compound	system	functional	remark	log10 of the uptake rate on Si3N4 over that on SiO2 (150 °C)	log10 of the uptake rate on Si3N4 over that on SiO2 (250 °C)	log10 of the uptake rate on Si3N4 over that on SiO2 (350 °C)
NH2/NH-terminated a-Si3N4 (4.3 and 4.3 nm⁻², respectively) versus OH-terminated a-SiO2 (4.1 nm⁻²)	initial uptake of tetrakis(ethylmethylamido)hafnium with no inhibitor, p_precursor = 10 Pa	transition-state theory on rev-vdW-DF2//r²SCAN+rVV10 (no better than guessing on published processes)	this method missed its lab check on sticking probabilities; first steps on ideal surfaces, not a film's selectivity; one patch of a glass that a learned potential made; the slab has a lower form; this approach missed its lab check on selectivity; uptake on SiO2 may be too high	-2.2	-3.5	-4.3